DFT results

Crystal	Symmetry	Case	Theory	Remark	Result	measured
Ti-Mo-Rh compound Ti2MoRh	Fm-3m	-	OFR2	-	energy of formation -0.5 eV/atom	-
GeSbS	C2/m	-	r2SCAN	-	computed band gap 0.0 eV	-
AlNiO3 (aluminum nickel oxide)	R3c	-	PBEsol	-	volume 9 Å³/atom	-
Cd2AuZn3	R-3m	+2% biaxial strain in the (0001) plane	PBEsol	-	volume 17 Å³/atom	-
Hf-Zr-Al compound HfZrAl	P63/mmc	-	vdW-DF	-	computed band gap 0.0 eV	-
WFeIr2	P4/mmm	-	r2SCAN+SOC	-	density of states within about 0.2 eV of the Fermi level 0.511 states/eV per atom	-
Te2I	C2/m	-	rev-vdW-DF2	-	density 5.556 g/cm³; mean distance to the nearest neighbour 2.993 Å; lattice constant a 14.49 Å; lattice constant b 4.169 Å; lattice constant c 8.656 Å; β of the conventional cell 119.1 °	Te2I (Pnma): density = 5.86 g/cm³ (single crystal, observed density, direct density measurement)
LiNaAl2Se4	Pmm2	-	LAK	doubtful: it includes the strain energy of another functional's geometry	energy relative to the I-42m order -1.493 meV/atom	-
Ge3Sn4C5	P3m1	-	r2SCAN	-	density of states within about 0.4 eV of the Fermi level 0.234 states/eV per atom	-
La-Au-Al compound LaAuAl	C2/m	-	r2SCAN	-	energy of formation -0.7 eV/atom	-
Na2Sc2As2O	I4/mmm	+3.6% uniaxial strain along [001]	PBEsol	-	density of states within about 0.2 eV of the Fermi level 0.096 states/eV per atom; energy relative to the unstrained cell 5.007 meV/atom; uniaxial stress, positive in tension 2.244 GPa	-
Nb5Si3 (niobium silicide)	I4/mcm	-	HISS	-	computed band gap 0.0 eV	band gap = 0 eV (metallic, no gap)
Ti3GaVSe8 (titanium gallium vanadium selenide)	R3m	-	PBEsol+DMFT	-	largest lasting moment of a d shell in the paramagnet 2.018 μB; largest instantaneous moment of a d shell 2.505 μB	-
Co-Ni compound Co7Ni	P-6m2	-	PBEsol	-	density of states within about 0.2 eV of the Fermi level 0.821 states/eV per atom; spin polarisation near the Fermi level -60.77 %; largest spin moment on one atom 1.591 μB	-
Cs2MnBr4 (cesium manganese bromide)	I4/mmm	with the lattice vectors of Cs2MnCl4	PBEsol	-	density of states within about 0.2 eV of the Fermi level 0.035 states/eV per atom; spin polarisation near the Fermi level -29.33 %; elastic constant C11 64.19 GPa; elastic constant C12 20.98 GPa; elastic constant C13 24.37 GPa; elastic constant C33 74.39 GPa	-
InSiGe2C3N	Pm	-	HSE06	-	computed band gap 2.9 eV	-
Sb2S7	P-1	-	LDA	-	mean electron mass 0.76 m_e	-
HoSb2O4Cl	P4/mmm	-	HSE06	-	computed band gap 1.7 eV	-
W-Sn-Pb compound W6SnPb	Pm-3	-	PBEsol	-	volume 17 Å³/atom	-
CaRuFeP2 (calcium ruthenium iron phosphide)	I-4m2	with the lattice vectors of SrRuFeP2	SCAN	-	density of states within about 0.2 eV of the Fermi level 0.461 states/eV per atom	-
Al2Ga2B3Sb7	R3m	-	MACE-MPA-0 (machine-learned potential)	without LO-TO splitting	top optical phonon 524 cm-1	-
HfCrIr2	P2/m	-	PBEsol	-	density of states within about 0.2 eV of the Fermi level 0.789 states/eV per atom	-
Pt-Ni compound Pt3Ni	P4/mmm	-	MS-B86bl	-	density of states within about 0.2 eV of the Fermi level 0.953 states/eV per atom; mean Fermi velocity 4.374 10⁵ m/s; spin polarisation near the Fermi level -5.68 %; largest spin moment on one atom 1.028 μB	-
MnSn2TaO8 (manganese tin tantalum oxide)	Immm	-	MACE-MPA-0 (machine-learned potential)	-	volume 12 Å³/atom	-